rev-vdW-DF2 gives the hafnium titanium telluride HfTi2Te6 (P-31m, no. 162) (remark: doubtful: it includes the strain energy of another functional's geometry) a formation energy from the elements of -0.74 eV atom⁻¹.
SOGGA gives AgAu5Sn2 intermetallic (I4/mmm, no. 139) a formation energy from the elements of -0.07 eV atom⁻¹.